Computed values

## BaPtP [P2₁3], Pt_P⁰ defect, supercell of 24 atoms
DFT-r2SCAN results
density of electronic states g(E) within roughly 0.4 eV on either side of the Fermi level: 0.365 states/eV per atom